Computed values

Formula  Symmetry  Case  lab value  Functional  Result
HfGeO4  P-421m  -1.2% biaxial strain in the (001) plane  -  DFT (PBEsol)  unit cell dimension a 4.559 Å; c lattice constant 6.180 Å; D_calc 8.148 g cm⁻³; average nearest-neighbor distance ⟨dNN⟩ 1.926 Å; minimum first-shell distance around Hf 2.027 Å; longest Hf bond length in the first coordination shell 2.086 Å
ordered Zn0.5Cd0.5O  Cm  -  -  DFT (PBE)  unit cell dimension a 12.55 Å; lattice parameter b 3.439 Å; c lattice constant 6.044 Å; D_calc 6.044 g cm⁻³; average nearest-neighbor distance ⟨dNN⟩ 2.051 Å; cell angle beta (conventional cell) 117.9 deg
lanthanum yttriate  P3m1  +1.5% [0001] uniaxial strain  -  DFT (PBEsol)  unit cell dimension a 3.766 Å; c lattice constant 6.001 Å; D_calc 6.214 g cm⁻³; average nearest-neighbor distance ⟨dNN⟩ 2.311 Å; minimum first-shell distance around La 2.325 Å; mean lateral strain ε_lat -0.356 %
beta-zinc pyrovanadate  -  under biaxial strain of +1% in the (010) plane  -  DFT (PBEsol)  unit cell dimension a 6.502 Å; lattice parameter b 8.381 Å; c lattice constant 5.033 Å; D_calc 4.304 g cm⁻³; average nearest-neighbor distance ⟨dNN⟩ 1.767 Å; minimum first-shell distance around Zn 1.991 Å
Nb4VN5  P-6m2  -  -  DFT (PBEsol)  unit cell dimension a 2.899 Å; c lattice constant 14.05 Å; D_calc 8.000 g cm⁻³; average nearest-neighbor distance ⟨dNN⟩ 2.175 Å; minimum first-shell distance around Nb 2.202 Å; longest Nb bond length in the first coordination shell 2.208 Å
ZrNb2TiSi4  Pmm2  -  -  DFT (PBEsol)  unit cell dimension a 3.634 Å; lattice parameter b 7.531 Å; c lattice constant 4.572 Å; D_calc 5.804 g cm⁻³; average nearest-neighbor distance ⟨dNN⟩ 2.595 Å
Sc3InGaN5  Cm  under biaxial strain of +2.4% in the (001) plane  -  DFT (PBEsol)  unit cell dimension a 10.73 Å; lattice parameter b 3.236 Å; c lattice constant 7.679 Å; D_calc 5.634 g cm⁻³; average nearest-neighbor distance ⟨dNN⟩ 2.176 Å; minimum first-shell distance around Sc 2.149 Å
VSnS4  P3m1  spins alternating (0001) planes  -  PBE+D3(BJ)  unit cell dimension a 3.472 Å; c lattice constant 11.41 Å; D_calc 4.155 g cm⁻³; average nearest-neighbor distance ⟨dNN⟩ 2.469 Å
RuCoNi  I4mm  -  -  DFT (PBEsol)  unit cell dimension a 2.552 Å; c lattice constant 10.46 Å; D_calc 10.66 g cm⁻³; average nearest-neighbor distance ⟨dNN⟩ 2.477 Å
rutile hafnium dioxide  P42/mnm  at 6 GPa  HfO2 (phase not stated) at ambient pressure: density 10.2 g/cm³  DFT (PBEsol)  unit cell dimension a 4.763 Å; c lattice constant 3.182 Å; D_calc 9.685 g cm⁻³; average nearest-neighbor distance ⟨dNN⟩ 2.053 Å; ⟨d⟩ from the Hf site to its 6 NNs 2.060 Å
ordered W0.5Mo0.5Se2  P-6m2  under biaxial strain of -1% in the (0001) plane  -  PBE+D3(BJ)  unit cell dimension a 3.247 Å; c lattice constant 12.81 Å; D_calc 8.458 g cm⁻³; average nearest-neighbor distance ⟨dNN⟩ 2.526 Å; minimum first-shell distance around Mo 2.522 Å; longest Mo bond length in the first coordination shell 2.522 Å
cadmium(II) chloride  -  free-standing 2D crystal  -  DFT (PBEsol)  unit cell dimension a 3.809 Å; average nearest-neighbor distance ⟨dNN⟩ 2.624 Å; separation of the outermost nuclei along the surface normal 2.863 Å
CoPtNi2Si4  Pm  -  -  DFT (PBE)  unit cell dimension a 5.254 Å; lattice parameter b 3.378 Å; c lattice constant 11.64 Å; D_calc 7.781 g cm⁻³; average nearest-neighbor distance ⟨dNN⟩ 2.306 Å; cell angle beta (conventional cell) 90.14 deg
Ti2WMoS8  P3m1  -  -  rev-vdW-DF2  unit cell dimension a 3.237 Å; c lattice constant 24.31 Å; D_calc 4.757 g cm⁻³; average nearest-neighbor distance ⟨dNN⟩ 2.420 Å; minimum first-shell distance around S 2.410 Å; longest S bond length in the first coordination shell 2.430 Å
La2NiZnS6  R-3  +2% biaxial strain in the (0001) plane  -  DFT (PBE)  unit cell dimension a 7.057 Å; c lattice constant 14.15 Å; D_calc 4.852 g cm⁻³; average nearest-neighbor distance ⟨dNN⟩ 2.474 Å; minimum first-shell distance around Ni 2.343 Å; longest Ni bond length in the first coordination shell 2.343 Å
Sc2Cr2Fe2O9  Pbam  -  -  PBE+U  unit cell dimension a 6.498 Å; lattice parameter b 8.362 Å; c lattice constant 6.560 Å